Relaxed structures from a DFT study of randomly placed Cl atoms on Co sites in CoSi2 (Fm-3m); 12.1 per 100 lattice sites, or 36% of the Co sites

They can include metastable forms, forms that only their symmetry keeps from distorting, and reference structures, such as a clean host or a free molecule. Many lattices were held, and may come from another functional. Learned potentials proposed many of the starting structures, and made any amorphous part.

A periodic cell (25 Cl, 44 Co and 138 Si atoms), relaxed in PBEsol with the lattice free:
207
Lattice="8.6207 9.1014 -5.6034 -10.7279 8.4644 -2.6103 0.125 8.9153 13.9066" pbc="T T T"
Si -0.882 15.529 -7.11
Si -3.687 15.916 -6.999
Co 5.534 11.236 -5.959
Co -2.393 14.354 -5.715
Cl 0.984 12.77 -5.277
Si -0.037 15.812 -4.725
Si 7.204 10.088 -4.594
Si 4.635 12.779 -4.589
Si -4.011 15.679 -4.588
Si 4.18 10.351 -4.354
Si -3.357 10.591 -4.399
Si -0.845 10.383 -4.295
Si -0.765 18.068 -4.256
Si -3.611 13.169 -4.124
Si -1.059 13.523 -3.99
Si 1.687 10.199 -3.915
Si -6.132 12.942 -3.792
Si 2.535 13.686 -3.792
Si -8.697 10.794 -3.288
Cl -2.557 16.636 -3.232
Cl -4.621 8.945 -3.054
Co 5.639 9.046 -3.049
Cl -0.682 8.514 -2.937
Co -2.056 11.804 -2.884
Co 3.009 11.721 -2.719
Co 0.627 14.506 -2.709
Co -4.926 14.75 -2.657
Cl 3.997 6.128 -2.503
Si 5.297 11.553 -2.516
Co -7.864 12.536 -2.29
Cl 4.894 14.73 -2.143
Si 7.251 10.086 -2.045
Si -6.032 5.535 -1.79
Si -0.736 5.453 -1.676
Si -9.561 9.234 -1.72
Si -0.733 17.937 -1.726
Si -3.452 13.162 -1.53
Si 1.825 17.959 -1.537
Si 4.372 8.136 -1.364
Si -3.293 10.433 -1.445
Si -5.95 13.284 -1.367
Si 1.593 10.424 -1.314
Si -0.789 13.1 -1.333
Si -3.143 4.264 -1.247
Cl -7.187 8.867 -1.157
Si -0.819 10.545 -1.203
Si 1.73 13.039 -1.239
Si -0.72 15.638 -1.228
Si -3.114 6.925 -1.124
Si -3.618 15.702 -1.065
Si 4.133 12.971 -0.989
Si 1.752 15.589 -0.99
Si -6.812 11.059 -0.884
Si 1.503 5.416 -0.816
Si -2.809 18.653 -0.718
Si 1.893 8.053 -0.625
Si -0.428 7.51 -0.44
Si -9.077 12.032 -0.428
Co -4.723 11.661 -0.341
Co -2.233 8.921 -0.098
Co -10.431 10.295 -0.05
Cl 7.146 11.105 -0.022
Co -2.152 14.434 -0.02
Co -4.669 5.673 0.106
Cl 4.436 10.028 0.158
Co 0.364 17.179 0.189
Co -4.541 17.303 0.164
Co 0.484 11.821 0.295
Co 2.867 14.293 0.45
Co -2.36 20.528 0.521
Cl -6.441 14.27 0.697
Si 2.114 18.387 0.826
Si -3.308 12.706 0.96
Si -3.789 7.627 1.13
Si -3.746 10.184 1.131
Si 4.758 7.961 1.183
Si -6.299 16.462 1.224
Si -6.305 6.96 1.303
Si 4.795 13.328 1.311
Si 4.191 16.076 1.301
Cl -1.054 4.903 1.421
Si -0.906 10.261 1.384
Si -6.198 10.853 1.388
Si -3.394 15.932 1.402
Si -0.962 13.123 1.505
Si 7.242 13.549 1.46
Si -0.993 15.913 1.51
Si -1.03 18.678 1.469
Si 1.6 15.847 1.649
Si -3.63 18.957 1.6
Si -1.191 7.764 1.744
Si 2.314 8.299 1.688
Si -0.873 21.834 1.707
Si 1.596 10.545 1.819
Si 1.521 13.236 1.844
Co -5.32 8.843 2.321
Cl -4.224 14.101 2.484
Co -2.33 11.429 2.586
Si -7.253 12.758 2.573
Si 3.553 11.894 2.702
Co 5.77 15.003 2.65
Co 2.985 17.558 2.689
Co -2.386 23.308 2.81
Co -2.466 17.334 2.887
Si -1.058 3.531 3.059
Co 0.238 9.041 3.131
Co 0.086 14.602 3.087
Si -3.748 9.888 3.609
Cl -8.822 11.439 3.602
Si -5.747 16.141 3.659
Si 1.18 21.392 3.667
Si 1.865 7.604 3.891
Si -1.678 13.29 3.881
Si 4.054 13.999 3.853
Si -1.078 18.998 3.934
Si 1.627 19.005 3.89
Si 4.418 18.997 3.874
Si 1.57 5.234 4.049
Si 7.154 13.67 3.952
Si -1.321 7.445 4.085
Si 4.663 10.329 4.074
Si -0.934 16.331 4.133
Si 1.638 16.353 4.107
Si 4.44 16.435 4.065
Si -3.821 18.937 4.143
Si -1.143 21.893 4.106
Si -4.624 7.667 4.237
Si -1.389 10.062 4.226
Si 7.01 16.104 4.16
Si -0.918 24.468 4.232
Cl -4.754 11.607 4.385
Si -3.644 22.235 4.354
Si -8.022 15.792 4.462
Si -6.328 13.971 4.571
Si -3.694 16.534 4.743
Si -0.692 5.153 4.782
Cl 1.977 11.8 4.835
Si 1.322 13.926 4.791
Si -9.705 13.045 4.95
Si -3.703 14.125 5.122
Co -2.499 20.495 5.224
Co -2.886 8.609 5.33
Si 1.047 9.595 5.278
Cl 5.504 12.803 5.343
Co 6.011 17.67 5.303
Co 0.51 22.994 5.342
Co 0.304 17.769 5.362
Co 3.207 8.787 5.491
Co 3.05 15.216 5.484
Co -2.123 25.814 5.548
Cl -0.886 12.236 5.595
Co -8.106 14.252 6.037
Cl -7.303 11.243 6.24
Si 1.946 19.093 6.309
Si 4.615 19.21 6.262
Si 1.086 21.228 6.486
Si 4.356 10.493 6.553
Cl -6.976 17.623 6.594
Si -0.957 19.306 6.576
Cl 0.207 7.5 6.669
Cl -1.659 14.796 6.652
Si 4.554 16.563 6.705
Si -5.828 19.572 6.668
Si -1.22 21.887 6.682
Si -1.735 9.98 6.832
Si 7.156 16.295 6.78
Si -4.222 9.798 6.875
Si 1.86 16.641 6.913
Si -3.542 19.321 6.925
Si -3.714 22.044 6.931
Si 4.168 14.034 6.985
Si -1.951 7.568 7.12
Si -4.193 12.968 7.123
Si -0.612 16.736 7.12
Si 1.622 14.01 7.186
Si -6.776 15.567 7.243
Si -6.463 13.174 7.302
Si -3.676 16.62 7.313
Si -9.341 15.409 7.457
Si 1.306 11.6 7.801
Co 3.351 18.215 7.798
Co 3.466 12.131 7.907
Co -2.092 18.092 8.123
Co -3.054 11.33 8.154
Co -4.95 14.978 8.22
Co 5.73 15.092 8.205
Co -4.854 20.721 8.456
Co 0.692 15.551 8.574
Si -0.887 11.861 8.716
Si -7.026 20.018 8.864
Si -1.655 9.708 9.266
Si 4.564 16.774 9.252
Si -3.411 13.282 9.36
Si 4.531 13.542 9.393
Si -1.537 16.261 9.421
Si 2.226 16.848 9.509
Cl 0.877 8.978 9.608
Si -0.649 13.997 9.697
Si -6.658 15.164 9.76
Cl -7.228 17.255 9.771
Si 2.32 12.595 9.903
Si -4.247 15.616 10.203
Si 1.442 14.674 10.615
Cl -5.116 12.596 10.781
Co -2.456 14.622 10.905
Cl 0.275 11.322 11.873
Si -1.382 9.728 12.488

A periodic cell (25 Cl, 44 Co and 138 Si atoms), relaxed in PBEsol with the lattice free:
207
Lattice="8.6147 9.0918 -5.6084 -10.7196 8.4568 -2.6089 0.1183 8.8979 13.8959" pbc="T T T"
Si -0.887 15.508 -7.105
Si -3.695 15.908 -6.996
Co 5.528 11.227 -5.967
Co -2.409 14.332 -5.723
Cl 0.974 12.752 -5.278
Si -0.019 15.795 -4.73
Si 7.189 10.088 -4.593
Si 4.62 12.762 -4.592
Si -4.014 15.668 -4.591
Si 4.168 10.346 -4.367
Si -3.354 10.575 -4.403
Si -0.845 10.37 -4.303
Si -0.759 18.046 -4.27
Si -3.615 13.152 -4.13
Si -1.064 13.514 -4
Si 1.679 10.18 -3.926
Si -6.133 12.908 -3.789
Si 2.528 13.682 -3.793
Si -8.685 10.807 -3.294
Cl -2.541 16.603 -3.245
Cl -4.606 8.93 -3.042
Co 5.622 9.058 -3.037
Cl -0.69 8.507 -2.938
Co -2.054 11.792 -2.894
Co 3.001 11.711 -2.733
Co 0.62 14.49 -2.711
Co -4.933 14.751 -2.66
Cl 4.008 6.11 -2.506
Si 5.283 11.509 -2.515
Co -7.865 12.544 -2.282
Cl 4.904 14.714 -2.143
Si 7.255 10.073 -2.045
Si -6.023 5.529 -1.786
Si -0.74 5.451 -1.666
Si -9.555 9.24 -1.735
Si -0.734 17.914 -1.734
Si 1.826 17.919 -1.554
Si -3.288 10.426 -1.452
Si -3.454 13.149 -1.544
Si 4.368 8.112 -1.362
Si -5.948 13.283 -1.369
Si 1.592 10.41 -1.328
Si -0.788 13.086 -1.34
Si -3.138 4.262 -1.244
Cl -7.198 8.864 -1.16
Si -0.816 10.537 -1.213
Si 1.731 13.026 -1.246
Si -0.721 15.622 -1.229
Si -3.116 6.927 -1.12
Si -3.614 15.689 -1.081
Si 4.133 12.955 -1.006
Si 1.751 15.568 -0.994
Si -6.818 11.06 -0.885
Si 1.505 5.426 -0.827
Si -2.803 18.621 -0.721
Si 1.896 8.047 -0.622
Si -0.424 7.507 -0.433
Co -4.731 11.651 -0.358
Si -9.082 12.033 -0.429
Co -2.225 8.921 -0.101
Co -10.424 10.288 -0.056
Cl 7.145 11.083 -0.023
Co -2.155 14.418 -0.034
Co -4.665 5.668 0.111
Cl 4.425 10.021 0.169
Co 0.367 17.163 0.185
Co -4.534 17.28 0.164
Co 0.492 11.808 0.284
Co 2.87 14.278 0.441
Co -2.363 20.503 0.509
Cl -6.444 14.255 0.698
Si 2.133 18.358 0.811
Si -3.313 12.699 0.939
Si -3.768 7.619 1.141
Si -3.748 10.177 1.117
Si 4.753 7.965 1.183
Si -6.294 16.441 1.214
Si -6.286 6.966 1.292
Si 4.788 13.296 1.301
Si 4.172 16.046 1.311
Cl -1.082 4.891 1.417
Si -0.893 10.248 1.375
Si -6.193 10.843 1.379
Si 7.223 13.526 1.447
Si -3.39 15.895 1.387
Si -0.962 13.106 1.483
Si -0.993 15.895 1.498
Si -1.03 18.66 1.462
Si 1.596 15.831 1.644
Si -3.632 18.94 1.588
Si -1.184 7.755 1.744
Si 2.31 8.291 1.693
Si -0.884 21.811 1.696
Si 1.594 10.537 1.811
Si 1.523 13.226 1.831
Co -5.307 8.84 2.321
Co -2.33 11.429 2.545
Cl -4.227 14.081 2.484
Si -7.246 12.75 2.571
Co 5.758 14.98 2.64
Si 3.547 11.873 2.698
Co 2.985 17.537 2.681
Co -2.387 23.288 2.799
Co -2.469 17.308 2.862
Si -1.071 3.522 3.055
Co 0.237 9.044 3.141
Co 0.083 14.583 3.075
Si -3.741 9.909 3.597
Cl -8.794 11.415 3.605
Si -5.736 16.118 3.66
Si 1.18 21.366 3.66
Si -1.687 13.282 3.848
Si 4.036 13.981 3.837
Si 1.853 7.598 3.895
Si 7.148 13.655 3.938
Si -1.088 18.97 3.923
Si 1.622 18.979 3.88
Si 4.413 18.971 3.864
Si 1.564 5.228 4.053
Si -1.308 7.445 4.087
Si 4.657 10.314 4.066
Si 6.999 16.089 4.144
Si -0.944 16.307 4.12
Si 1.633 16.332 4.099
Si 4.433 16.411 4.064
Si -3.822 18.912 4.12
Si -1.148 21.864 4.092
Si -4.599 7.686 4.245
Si -1.386 10.091 4.2
Si -0.929 24.44 4.231
Si -3.648 22.211 4.342
Cl -4.765 11.601 4.4
Si -8.017 15.767 4.458
Si -6.322 13.953 4.576
Si -3.683 16.516 4.734
Si -0.697 5.146 4.779
Cl 1.973 11.772 4.805
Si 1.316 13.904 4.776
Si -9.699 13.011 4.943
Si -3.675 14.116 5.137
Co -2.509 20.468 5.208
Co -2.848 8.637 5.315
Si 1.048 9.576 5.315
Cl 5.504 12.793 5.339
Co 6 17.647 5.298
Co 0.293 17.744 5.347
Co 0.502 22.968 5.331
Co 3.208 8.76 5.481
Cl -0.908 12.137 5.53
Co 3.039 15.19 5.475
Co -2.134 25.781 5.545
Co -8.108 14.223 6.033
Cl -7.301 11.217 6.244
Si 4.595 19.185 6.25
Si 1.936 19.064 6.296
Si 4.35 10.477 6.534
Si 1.074 21.193 6.477
Cl -1.62 14.724 6.63
Cl -6.966 17.574 6.554
Si -0.971 19.277 6.557
Cl 0.212 7.465 6.679
Si 4.542 16.535 6.7
Si -5.846 19.537 6.66
Si -1.233 21.856 6.666
Si 7.139 16.269 6.771
Si -4.205 9.787 6.869
Si -1.71 9.939 6.871
Si 1.846 16.609 6.902
Si -3.56 19.289 6.906
Si -3.728 22.001 6.914
Si 4.154 14.01 6.974
Si -1.963 7.529 7.084
Si -4.192 12.945 7.125
Si -0.625 16.704 7.098
Si 1.607 13.975 7.168
Si -6.462 13.145 7.289
Si -6.785 15.535 7.252
Si -3.68 16.594 7.303
Si -9.327 15.392 7.461
Si 1.29 11.557 7.757
Co 3.336 18.179 7.786
Co 3.446 12.108 7.884
Co -2.098 18.058 8.104
Co -3.052 11.313 8.157
Co -4.946 14.954 8.213
Co 5.713 15.069 8.197
Co -4.861 20.681 8.448
Co 0.677 15.523 8.556
Si -0.884 11.854 8.701
Si -7.039 19.982 8.826
Si -1.647 9.714 9.295
Si 4.553 16.754 9.252
Si -3.413 13.261 9.36
Si 4.513 13.515 9.374
Si -1.544 16.238 9.407
Si 2.215 16.814 9.496
Cl 0.885 8.971 9.619
Si -0.656 13.98 9.697
Si -6.663 15.149 9.754
Cl -7.212 17.245 9.758
Si 2.302 12.576 9.872
Si -4.25 15.591 10.194
Si 1.438 14.655 10.599
Cl -5.124 12.58 10.775
Co -2.46 14.603 10.901
Cl 0.259 11.312 11.872
Si -1.382 9.71 12.486
